Within PBEsol on r²SCAN+rVV10 geometries, an unsupported (111) nanosheet of 4 cation layers taken from the cubic P-43m polymorph of HfO2 (bare, held to its symmetry) (remark: not checked against measurements) is found to have an energy of the crystal that it was cut from relative to the bulk monoclinic (P21/c) phase of 155.8 meV per cation.
a free-standing (110) film of 6 cation layers cut from tetragonal (P42/nmc) ZrO2 (indexed on a 3.6 × 3.6 × 5.2 Å cell, 1×2 cell, bare, held to its symmetry) was studied in LDA on r²SCAN+rVV10 geometries (remark: not checked against measurements), where its energy of the crystal that it was cut from relative to the bulk monoclinic (P21/c) phase equals 54.7 meV per cation.